Simulation summary

According to DFT-PBEsol, Rh<sub>2</sub>V<sub>5</sub>Ta [P-4m2] has a room-temperature resistivity of 33.0 μΩ·cm.
According to DFT-PBEsol, TlGdS<sub>2</sub> [R-3m] has a net magnetic moment μ of 1.75 μB/atom.
According to DFT-r2SCAN, Nb<sub>2</sub>TiBaO<sub>8</sub> [P-3m1] (uniaxial strain ∥ [11-20]: -3%) has a mean ε<sub>trans</sub> of 1.037 %.
At the DFT-r2SCAN level, VZrHfN<sub>3</sub> [P6<sub>3</sub>mc] shows a room-temperature resistivity of 54.7 μΩ·cm.